With DFT (r2SCAN), we obtain for monoclinic BaCoN₃ [C2/m, #12] an electron effective mass m_n* (density of states) of 5.8 m₀, an effective density of states in the conduction band at 300 K of 3.5e+20 cm⁻³, a gap to the next-higher conduction band in the same spin channel of 0.03 eV, a hole effective mass m_h* of 1.4 m₀, a valence band DOS mass of 4.3 m₀ and an effective density of states at the valence band edge at 300 K of 2.3e+20 cm⁻³.
Calculations on triclinic Li₅Fe₃Sn₂O₁₀ [P1̄, #2] with r²SCAN+U yield an electron effective mass m_n* (density of states) of 18 m₀, an effective density of states in the conduction band at 300 K of 1.9e+21 cm⁻³, a gap to the next-higher conduction band in the same spin channel of 0.04 eV, a valence band DOS mass of 24 m₀, an effective density of states at the valence band edge at 300 K of 3e+21 cm⁻³ and an E(VB) − E(VB−1) in the spin channel of the valence-band maximum of 0.00 eV.
Calculations on rhombohedral Rb₆CaI₈ [R3̄, #148] with r²SCAN+rVV10 yield an electron effective mass m_n* (density of states) of 0.36 m₀, an effective density of states in the conduction band at 300 K of 5.4e+18 cm⁻³, a splitting between the lowest and second-lowest conduction bands of 0.62 eV, a hole effective mass m_h* of 11 m₀, a valence band DOS mass of 14 m₀ and an effective density of states at the valence band edge at 300 K of 1.4e+21 cm⁻³.
Calculations on monoclinic Ho(IO₃)₃ [P2₁/c, #14] with DFT (r2SCAN) yield an electron effective mass m_n* (density of states) of 2.2 m₀, an effective density of states in the conduction band at 300 K of 8.2e+19 cm⁻³, a splitting between the lowest and second-lowest conduction bands of 0.00 eV, a hole effective mass m_h* of 6.4 m₀, a valence band DOS mass of 5.2 m₀ and an effective density of states at the valence band edge at 300 K of 3e+20 cm⁻³.
With r²SCAN+U, we obtain for HoMn2O5 [Pbam] an electron effective mass m_n* (density of states) of 4.6 m₀, an effective density of states in the conduction band at 300 K of 2.5e+20 cm⁻³, a gap to the next-higher conduction band in the same spin channel of 0.00 eV, a hole effective mass m_h* of 6.4 m₀, a valence band DOS mass of 6.8 m₀ and an effective density of states at the valence band edge at 300 K of 4.5e+20 cm⁻³.
With DFT (r2SCAN), we obtain for orthorhombic RbPuSbO₆ [Imma, #74] an electron effective mass m_n* (density of states) of 1.6 m₀, an effective density of states in the conduction band at 300 K of 5e+19 cm⁻³, a gap to the next-higher conduction band in the same spin channel of 0.12 eV, a hole effective mass m_h* of 6.8 m₀, a valence band DOS mass of 7.6 m₀ and an effective density of states at the valence band edge at 300 K of 5.2e+20 cm⁻³.
Calculations on LaMg2VN4 [Pmn21] with DFT (r2SCAN) yield an electron effective mass m_n* (density of states) of 6.0 m₀, an effective density of states in the conduction band at 300 K of 3.7e+20 cm⁻³, a splitting between the lowest and second-lowest conduction bands of 0.00 eV, a hole effective mass m_h* of 1.9 m₀, a valence band DOS mass of 3.0 m₀ and an effective density of states at the valence band edge at 300 K of 1.3e+20 cm⁻³.
With r²SCAN+U, we obtain for AcMnTeO6 [Cc] an electron effective mass m_n* (density of states) of 4.4 m₀, an effective density of states in the conduction band at 300 K of 2.3e+20 cm⁻³, a gap to the next-higher conduction band in the same spin channel of 0.05 eV, a separation between E_c↑ and E_c↓ of 0.85 eV, a hole effective mass m_h* of 5.9 m₀ and a valence band DOS mass of 3.7 m₀.
Calculations on orthorhombic Sc₃GaO₆ [Cmc2₁, #36] with DFT (r2SCAN) yield an electron effective mass m_n* (density of states) of 11 m₀, an effective density of states in the conduction band at 300 K of 9.5e+20 cm⁻³, a splitting between the lowest and second-lowest conduction bands of 0.00 eV, a hole effective mass m_h* of 1.5 m₀, a valence band DOS mass of 2.0 m₀ and an effective density of states at the valence band edge at 300 K of 7.3e+19 cm⁻³.
Calculations on rhombohedral CsK₂InCl₆ [R3, #146] with r²SCAN+rVV10 yield an electron effective mass m_n* (density of states) of 0.85 m₀, an effective density of states in the conduction band at 300 K of 2e+19 cm⁻³, a splitting between the lowest and second-lowest conduction bands of 2.02 eV, a hole effective mass m_h* of 17 m₀, a valence band DOS mass of 21 m₀ and an effective density of states at the valence band edge at 300 K of 2.4e+21 cm⁻³.
Calculations on monoclinic C₅H₉Br₃O₂ [P2₁/m, #11] with r²SCAN+rVV10 yield an electron effective mass m_n* (density of states) of 2.6 m₀, an effective density of states in the conduction band at 300 K of 1.1e+20 cm⁻³, a splitting between the lowest and second-lowest conduction bands of 0.00 eV, a hole effective mass m_h* of 3.7 m₀, a valence band DOS mass of 4.9 m₀ and an effective density of states at the valence band edge at 300 K of 2.7e+20 cm⁻³.
With r²SCAN+rVV10, we obtain for tetragonal PbIn₂F₄ [I4/mmm, #139] an electron effective mass m_n* (density of states) of 0.63 m₀, an effective density of states in the conduction band at 300 K of 1.3e+19 cm⁻³, a splitting between the lowest and second-lowest conduction bands of 0.25 eV, a hole effective mass m_h* of 1.6 m₀, a valence band DOS mass of 2.6 m₀ and an effective density of states at the valence band edge at 300 K of 1.1e+20 cm⁻³.
With r²SCAN+rVV10, we obtain for CsNaGa2Cl8 [R-3] an electron effective mass m_n* (density of states) of 0.59 m₀, an effective density of states in the conduction band at 300 K of 1.1e+19 cm⁻³, a splitting between the lowest and second-lowest conduction bands of 0.60 eV, a hole effective mass m_h* of 13 m₀, a valence band DOS mass of 16 m₀ and an effective density of states at the valence band edge at 300 K of 1.6e+21 cm⁻³.
Calculations on orthorhombic CeYS₃ [Pnma, #62] with DFT (r2SCAN) yield an electron effective mass m_n* (density of states) of 0.64 m₀, an effective density of states in the conduction band at 300 K of 1.3e+19 cm⁻³, a gap to the next-higher conduction band in the same spin channel of 0.15 eV, a separation between E_c↑ and E_c↓ of 0.01 eV, a hole effective mass m_h* of 11 m₀ and a valence band DOS mass of 5.0 m₀.
With r²SCAN+rVV10, we obtain for monoclinic Cs₃Ce₂AcSe₆ [C2/m, #12] an electron effective mass m_n* (density of states) of 7.6 m₀, an effective density of states in the conduction band at 300 K of 5.2e+20 cm⁻³, a gap to the next-higher conduction band in the same spin channel of 0.00 eV, a valence band DOS mass of 30 m₀, an effective density of states at the valence band edge at 300 K of 4e+21 cm⁻³ and an E(VB) − E(VB−1) in the spin channel of the valence-band maximum of 1.54 eV.
Calculations on triclinic Li₆CuB₄O₁₀ [P1, #1] with DFT (r2SCAN) yield an electron effective mass m_n* (density of states) of 12 m₀, an effective density of states in the conduction band at 300 K of 1.1e+21 cm⁻³, a gap to the next-higher conduction band in the same spin channel of 2.78 eV, a separation between E_c↑ and E_c↓ of 2.78 eV, a hole effective mass m_h* of 12 m₀ and a valence band DOS mass of 14 m₀.
Calculations on rhombohedral PbNpBr₆ [R3̄, #148] with r²SCAN+rVV10 yield an electron effective mass m_n* (density of states) of 5.6 m₀, an effective density of states in the conduction band at 300 K of 3.3e+20 cm⁻³, a gap to the next-higher conduction band in the same spin channel of 0.01 eV, a separation between E_c↑ and E_c↓ of 0.70 eV, a hole effective mass m_h* of 2.9 m₀ and a valence band DOS mass of 3.5 m₀.
With DFT (r2SCAN), we obtain for LiMnHfS4 [Imma] an electron effective mass m_n* (density of states) of 1.3 m₀, an effective density of states in the conduction band at 300 K of 3.7e+19 cm⁻³, a gap to the next-higher conduction band in the same spin channel of 1.38 eV, a hole effective mass m_h* of 1.5 m₀, a valence band DOS mass of 6.1 m₀ and an effective density of states at the valence band edge at 300 K of 3.8e+20 cm⁻³.
Calculations on SrAs2 [P21/c] with r²SCAN+rVV10 yield an electron effective mass m_n* (density of states) of 0.60 m₀, an effective density of states in the conduction band at 300 K of 1.2e+19 cm⁻³, a splitting between the lowest and second-lowest conduction bands of 0.14 eV, a hole effective mass m_h* of 0.79 m₀, a valence band DOS mass of 1.3 m₀ and an effective density of states at the valence band edge at 300 K of 3.7e+19 cm⁻³.
Calculations on triclinic SrFeN₂ [P1̄, #2] with DFT (r2SCAN) yield an electron effective mass m_n* (density of states) of 4.8 m₀, an effective density of states in the conduction band at 300 K of 2.6e+20 cm⁻³, a gap to the next-higher conduction band in the same spin channel of 0.01 eV, a hole effective mass m_h* of 4.4 m₀, a valence band DOS mass of 3.9 m₀ and an effective density of states at the valence band edge at 300 K of 1.9e+20 cm⁻³.
With DFT (r2SCAN), we obtain for NaGaCr4S8 [F-43m] an electron effective mass m_n* (density of states) of 0.47 m₀, an effective density of states in the conduction band at 300 K of 8.1e+18 cm⁻³, a gap to the next-higher conduction band in the same spin channel of 0.34 eV, a hole effective mass m_h* of 4.5 m₀, a valence band DOS mass of 10 m₀ and an effective density of states at the valence band edge at 300 K of 7.9e+20 cm⁻³.
Calculations on tetragonal SrY₂PtO₅ [P4/mbm, #127] with DFT (r2SCAN) yield an electron effective mass m_n* (density of states) of 6.6 m₀, an effective density of states in the conduction band at 300 K of 4.3e+20 cm⁻³, a splitting between the lowest and second-lowest conduction bands of 0.00 eV, a hole effective mass m_h* of 2.3 m₀, a valence band DOS mass of 3.6 m₀ and an effective density of states at the valence band edge at 300 K of 1.7e+20 cm⁻³.
With DFT (r2SCAN), we obtain for rhombohedral AuOF [R3̄, #148] an electron effective mass m_n* (density of states) of 3.1 m₀, an effective density of states in the conduction band at 300 K of 1.4e+20 cm⁻³, a splitting between the lowest and second-lowest conduction bands of 0.40 eV, a hole effective mass m_h* of 7.6 m₀, a valence band DOS mass of 8.9 m₀ and an effective density of states at the valence band edge at 300 K of 6.7e+20 cm⁻³.
Calculations on monoclinic C₁₃H₁₃NOS [Pc, #7] with r²SCAN+rVV10 yield an electron effective mass m_n* (density of states) of 2.6 m₀, an effective density of states in the conduction band at 300 K of 1.1e+20 cm⁻³, a splitting between the lowest and second-lowest conduction bands of 0.12 eV, a hole effective mass m_h* of 8.3 m₀, a valence band DOS mass of 6.8 m₀ and an effective density of states at the valence band edge at 300 K of 4.4e+20 cm⁻³.